r2SCAN+rVV10 run on BaPtZn in P4/nmm finished: density = 8.96 g/cm³, energy above competing phases = 35 meV/atom, cohesive energy = 4.01 eV/atom, states at Fermi level = 0.29 per eV per atom